Simulation summary

According to r²SCAN+D3(BJ)+SOC, 3R-copper indium oxide ([11̄00], [112̄0] shear strain component = +1.5%) has an average electron effective mass of 0.51 m₀.
At the PET-OMat-S (machine-learned potential) level, antiperovskite La3InN (Pm-3m) (+3% biaxial strain in the (001) plane) shows a lowest ω_opt(Γ) (< 0 if imaginary) of 69.61 1/cm.
According to r²SCAN+D3(BJ), monoclinic Bi₃SbSe₂Te₄ (No. 6) (-1% isotropic strain within the (010) plane) has a volume per atom of 32.0 Å³ per atom.
According to DFT (PBEsol), SrAgPb (P-62m) has an enthalpy of formation of -0.38 eV atom⁻¹.
According to DFT (r2SCAN), tetragonal IrCs₂F₅ (No. 123) (remark: doubtful) has a hole effective mass (harmonic mean over directions) of 4.634 m₀.
At the DFT (r2SCAN) level, cubic NbFeF₆ (No. 225) (under 3 GPa) shows a lattice parameter along the a axis of 7.917 Å, a density of 3.516 g/cc, an average nearest-neighbor distance of 1.977 Å, a d_min(Fe–first shell) of 1.982 Å, a maximum first-shell Fe–neighbour separation r_max of 1.982 Å and a volume change of -2.852 %.
At the GFN1-xTB (tight binding) level, orthorhombic AlB₄N₅ (No. 44) shows a computed band gap of 4.10 eV.
At the PET-OMAD-S (machine-learned potential) level, rhombohedral RbSbSeTe (No. 160) shows a volume per atom of 33.2 Å³ per atom.
At the hybrid DFT (HSE06) level, Ba3SrTa2O9 (P63/m) (+1.6% biaxial strain in the (0001) plane) shows a strain perpendicular to the (0001) plane of -1.803 %.
At the DFT (r2SCAN) level, rock-salt indium phosphide (No. 225) shows a density of 5.837 g/cc, an average nearest-neighbor distance of 2.747 Å, a lattice parameter along the a axis of 5.495 Å and a mean distance between the phosphorus site and the 6 closest atoms of 2.747 Å. Measurements on InP (zincblende, F-43m) find a density of 4.789 g/cm³.
At the rev-vdW-DF2 level, tetragonal ordered TaW₀.₈Mo₀.₂ (No. 123) shows a volume per atom of 16.7 Å³ per atom.
At the ωB97X level, HfZrSi2C4 (P3m1) (+4.5% biaxial strain in the (0001) plane, other dimensions held) shows a computed band gap of 6.31 eV.